BEEF-vdW run on intermetallic MgPtAl5 [P4/mmm] finished: density of states within about 0.4 eV of the Fermi level = 0.336 states/eV per atom